Compound, Case, Theory, Remark, Result
bare W(110) surface, "bis(ethylbenzene)molybdenum adsorbed on a full inhibitor layer of aniline (bound by aniline → C6H6N* + ½ H2; 2.7 per nm²), less one molecule per cell,, 1.48 nm² cell", transition-state theory on optB88-vdW//r2SCAN+rVV10, not checked against measurements; a structure isn't fully relaxed; crowded by its periodic images; with estimated vibrations, Arrhenius activation energy of molecular desorption at 250 °C 1.09 eV; log10 of the molecular desorption rate constant in s⁻¹ at 150 °C 5.5; log10 of the molecular desorption rate constant in s⁻¹ at 250 °C 8.0; log10 of the molecular desorption rate constant in s⁻¹ at 350 °C 9.6
a-SiO2 with a surface OH coverage of 4.1 per nm², "tricarbonyl(trimethylenemethane)ruthenium adsorbed on a full inhibitor layer of phenylphosphonic acid (bound by PhPO3H2 + OH* → PC6H6O3* + H2O; 3.4 per nm²), 1.45 nm² cell", transition-state theory on HSE06-D3(BJ)//r2SCAN+rVV10, not checked against measurements; one patch of a glass that a learned potential made; the slab has a lower form; with estimated vibrations, Arrhenius activation energy of molecular desorption at 250 °C 0.49 eV; log10 of the molecular desorption rate constant in s⁻¹ at 150 °C 11.7; log10 of the molecular desorption rate constant in s⁻¹ at 250 °C 12.9
a-HfO2 with a surface OH coverage of 6.7 per nm², "(cyclopentadienyl)tris(dimethylamido)hafnium adsorbed on a full inhibitor layer of trimethoxy(phenyl)silane (bound by SiPh(OMe)3 + H* → SiC8H11O2* + CH4O; 2.5 per nm²), 1.19 nm² cell", transition-state theory on r2SCAN+rVV10, not checked against measurements; one patch of a glass that a learned potential made; with estimated vibrations, Arrhenius activation energy of molecular desorption at 250 °C 0.68 eV; log10 of the prefactor of molecular desorption in s⁻¹ at 250 °C 19.1; log10 of the molecular desorption rate constant in s⁻¹ at 150 °C 11.0; log10 of the molecular desorption rate constant in s⁻¹ at 250 °C 12.6
clean TiN(100), "Mo(CO)6 adsorbed on a full inhibitor layer of 1,2,4-triazole (bound by triazole → C2H2N3* + ½ H2; 5.6 per nm²), less one molecule per cell,, 1.78 nm² cell", transition-state theory on optB88-vdW//r2SCAN+rVV10, not checked against measurements; with estimated vibrations, Arrhenius activation energy of molecular desorption at 250 °C 0.87 eV; log10 of the molecular desorption rate constant in s⁻¹ at 150 °C 6.1; log10 of the molecular desorption rate constant in s⁻¹ at 250 °C 8.1; log10 of the molecular desorption rate constant in s⁻¹ at 350 °C 9.4
bare Ru(0001) surface, "RuO4 adsorbed on a full inhibitor layer of butyltrihydroxysilane (bound by Si(nBu)(OH)3 → SiC4H11O3* + ½ H2; 5.1 per nm²), less one molecule per cell,, 1.57 nm² cell", transition-state theory on optB88-vdW//r2SCAN+rVV10, "not checked against measurements; the adsorbed precursor is ionized, so this holds only at about one per cell; the reference layer relaxed to a lower form; with estimated vibrations", Arrhenius activation energy of molecular desorption at 250 °C 1.10 eV; log10 of the molecular desorption rate constant in s⁻¹ at 150 °C 2.3; log10 of the molecular desorption rate constant in s⁻¹ at 250 °C 4.8; log10 of the molecular desorption rate constant in s⁻¹ at 350 °C 6.5